BaCu3 in P63/mmc by DFT-r2SCAN => reflectivity for light of wavelength 450 nm 51 %, reflectivity for light of wavelength 550 nm 50 %, reflectivity for light of wavelength 633 nm 58 %, reflectivity for light of wavelength 650 nm 60 %
SrTeSe3 in Pnma by r²SCAN+rVV10 shifted to the HSE06 gap => refractive index along the a axis at 589 nm 4.71, refractive index at 589 nm for light polarized along b 3.99, refractive index n_c at 589 nm 4.61
monoclinic Y₄Ni₃Pt in Pm, No. 6 by DFT-r2SCAN => Fermi-level density of states 0.70 per eV per atom
tetragonal Sc₂Mg₂PtAuZn₂ in P4̄m2, No. 115 by DFT-r2SCAN => average interband ε₂ between 800 and 2500 nm 37
cubic Sc₆Si₂C in Fm3̄m, No. 225 by DFT-r2SCAN => V/N 18.7 Å^3/atom
orthorhombic CaYCo₂Si₄ in Amm2, No. 38 by DFT-r2SCAN => average Bader volume per Ca atom 12.6 Å³, average Bader volume per Y atom 14.7 Å³, average Bader volume per Co atom 15.4 Å³, average Bader volume per Si atom 18.2 Å³
cubic Rh₂ZnAl in Fm3̄m, No. 225 by DFT-r2SCAN => Fermi-level density of states 0.26 per eV per atom
Sr2Pb2CuFeO6 in Pmc21 by r²SCAN+U => electron density-of-states effective mass 1.2 m_e, effective density of states for electrons at T = 300 K 3.4e+19 per cm³, energy separation to the next conduction band of the same spin 0.06 eV, m_h 0.70 m_e, hole DOS mass m_dh 1.5 m_e, effective density of states for holes at T = 300 K 4.4e+19 per cm³
YPSe3S in P-1 by r²SCAN+rVV10 shifted to the HSE06 gap => long-wavelength refractive index 2.46, optical permittivity ε_opt 6.04, 589 nm refractive index 2.66, static electronic birefringence 0.220, birefringence value (Δn) at λ = 589 nm 0.268, direct optical absorption onset E_onset at 1 μm⁻¹ 2.27 eV
tetragonal ScPdSn₄ in I4/mcm, No. 140 by DFT-r2SCAN => volume-normalised absorption cross-section of a small spherical particle in water over 400–700 nm 14 μm²/μm³, volume-normalised absorption cross-section of a small spherical particle in water over 700–1350 nm 3.9 μm²/μm³
monoclinic C₅H₅CdIN₆O in P2₁/c, No. 14 by DFT-HSE06 => calculated minimum direct energy gap 3.38 eV, calculated fundamental gap including spin–orbit effects 3.16 eV, calculated SOC-corrected minimum direct gap 3.16 eV
monoclinic K₂VOF₅ in Cm, No. 8 by DFT-r2SCAN => hole effective mass along a direction 8° from [101̄] 33 m_e, hole effective mass along a direction 21° from [101] 46 m_e
rhombohedral Sc₃Ni₈Pd in R3m, No. 160 by DFT-r2SCAN => closest Ni–Ni contact distance 2.37 Å, distance between the nearest scandium and nickel atoms 2.69 Å, distance between the nearest nickel and palladium atoms 2.75 Å
rhombohedral Cu₂Cr₃HfSe₈ in R3̄m, No. 166 by DFT-r2SCAN => Cr quadrupolar coupling magnitude 4.17 MHz, max. NQR freq. (Cr) 2.09 MHz, V_zz(Hf) 3.01 ×10²¹ V/m², EFG asymmetry parameter η at the Hf site 0.00, Hf quadrupolar coupling magnitude 245 MHz, max. NQR freq. (Hf) 52.6 MHz
triclinic Rb₂Ni₂ZrSe₄ in P1̄, No. 2 by DFT-HSE06 => calculated minimum direct energy gap 0.50 eV
Co2PdGa3 in P4/mmm by DFT-r2SCAN => average Bader volume per Co atom 12.1 Å³, average Bader volume per Pd atom 16.4 Å³, average Bader volume per Ga atom 11.7 Å³